Task: estimate the HISS result for the (1 0 0) Cu2NiAsS4 surface in I-42m, #121 (7.8 Å thick).
Answer: calculated Eg 0.00 eV

Task: estimate the HSE06+D3 result for an ultrathin sheet of GaAlSeS in P-3m1, #164 (4-layer).
Answer: calculated Eg 2.29 eV

Task: estimate the HSE12 result for the (1 1 0) Ni3Ga2Al surface in P4/mmm, #123 (6.1 Å thick).
Answer: calculated Eg 0.00 eV

Q: What does HISS give for CoVO4 in C2/m?
A: The calculated Eg is 4.08 eV.

Task: estimate the HSE06 result for Ge2ZnO2Br2 in P-1.
Answer: calculated Eg 3.20 eV

Q: What does HSE06 give for AgTl3Te2 in P21/c, #14?
A: The calculated Eg is 0.83 eV.

As measured, bulk FeTe2 (Pnnm) has a band gap of 0.92 eV (thermal gap).
Q: What does r2SCAN give for the (001) surface of pyrite-type FeTe2 in Pa-3 (6.2 Å film)?
A: The calculated Eg is 0.48 eV.

Q: What does HISS give for the (0 1 0) TiSnS4 surface in P21/c, #14 (9.2 Å thick)?
A: The calculated Eg is 1.30 eV.

Task: estimate the HSE06+D3 result for a sheet of Ge2PtS2Te2 in C2/m (1 layer).
Answer: calculated Eg 1.54 eV

Task: estimate the N12-SX result for the (1 0 0) CsAlH2 surface in Cmcm, #63 (8.9 Å thick).
Answer: calculated Eg 0.53 eV

Q: What does HISS give for the (0 1 0) InGaB2As4 surface in P1, #1 (7.4 Å thick)?
A: The calculated Eg is 1.33 eV.

Task: estimate the HSE06 result for the (1 1 0) Ga2NP surface in Pmc21, #26 (15.2 Å thick).
Answer: calculated Eg 1.79 eV

Task: estimate the rSCAN result for Au3InBiSb in Amm2.
Answer: calculated Eg 0.00 eV

Q: What does PBEsol give for the (1 1 0) Nb8W surface in I4/mmm, #139 (6.9 Å thick)?
A: The calculated Eg is 0.00 eV.

Q: What does PBEsol0 give for Ba3SnTe4 in Pmm2, #25?
A: The calculated Eg is 2.16 eV.

Task: estimate the HSE03 result for an ultrathin sheet of Bi3SbGa2Te9 in Cm, #8 (1 layer thick).
Answer: calculated Eg 0.65 eV

Q: What does HSE06 give for the (0 0 1) SrHN surface in Cmcm, #63 (10.8 Å thick)?
A: The calculated Eg is 2.17 eV.

Task: estimate the PBEsol result for the (1 1 0) Ca5ZnIn4 surface in P4/mmm, #123 (8.0 Å thick).
Answer: calculated Eg 0.00 eV

Q: What does r2SCAN give for In3Te in Pnma?
A: The calculated Eg is 0.00 eV.

Task: estimate the PBEsol+DMFT result for Ir4Pt4Cu5Ni in P1, #1.
Answer: calculated Eg 0.00 eV

In the lab, Sb2Se1.5Te1.5 (alloy) shows an optical gap of 0.09 eV (optical properties).
Q: What does r2SCAN give for Sb4Se3Te3 in Immm, #71?
A: The calculated Eg is 0.00 eV.

Task: estimate the PBEsol result for a thin (110)-oriented layer of V2MoMn (approximately 8 Å thick, with Co on the outermost Mn sites).
Answer: calculated Eg 0.00 eV

Task: estimate the PBEsol result for the (0 0 1) KCuS surface in Pnma, #62 (6.2 Å thick).
Answer: calculated Eg 1.86 eV

Q: What does PBEsol give for CuAuInAlTe4 in C2?
A: The calculated Eg is 0.00 eV.